{"compound": "TaNb5C6", "space_group": "P-6, No. 174", "system": "neutral Nb vacancy (site 2 of 4), 36-site supercell", "method": "r2SCAN+rVV10", "N(E) within ~0.4 eV of E_F [states/eV per atom]": 0.309}
{"compound": "Ti2CN", "space_group": "R-3m", "method": "PW91", "N(E) within ~0.4 eV of E_F [states/eV per atom]": 0.319}
{"compound": "Ba2Ag2PBi", "space_group": "P-6m2, No. 187", "system": "Cs at the Ba position, 25% Cs substitution", "method": "DFT (PBEsol)", "N(E) within ~0.4 eV of E_F [states/eV per atom]": 0.206}
{"compound": "ScNbSi4", "space_group": "I4/mmm, No. 139", "method": "DFT (PBE)", "N(E) within ~0.4 eV of E_F [states/eV per atom]": 0.531}
{"compound": "ScAgSn", "space_group": "P-62m, No. 189", "system": "Pb at the Ag position, 16.7% Pb substitution", "method": "r2SCAN+SOC", "N(E) within ~0.4 eV of E_F [states/eV per atom]": 0.505}
{"compound": "C15 LaRu2", "space_group": "Fd-3m, No. 227", "method": "WC", "N(E) within ~0.4 eV of E_F [states/eV per atom]": 1.452}
{"compound": "Si5C4Ge", "space_group": "Cm, No. 8", "system": "B at the Si position (site 3 of 5), 1 of 15 replaced", "method": "r2SCAN+D3(BJ)", "N(E) within ~0.4 eV of E_F [states/eV per atom]": 0.054}
{"compound": "InAg3O2", "space_group": "R-3m", "system": "Hg substituting for In, 1 in 4", "method": "DFT (LDA)", "N(E) within ~0.4 eV of E_F [states/eV per atom]": 0.125}